With HSE06 on r2SCAN geometries, we obtain for a Zn atom (bonded to 4 O; 3.36 Å from the defect) at an O vacancy holding two H (charge 0; as two H on metals; the missing O was bonded to 1 In, 1 Ga and 2 Zn; nearest metals Ga at 1.9 Å, Zn at 2.1 Å, Zn at 3.1 Å, In at 3.3 Å and In at 3.4 Å) in amorphous InGaZnO4 (cooled at 270 K/ps) (remark: such values missed their lab check; a learned potential made the glass; includes a lasting rearrangement of the glass) a C_Q(⁶⁷Zn) of 25.3 MHz.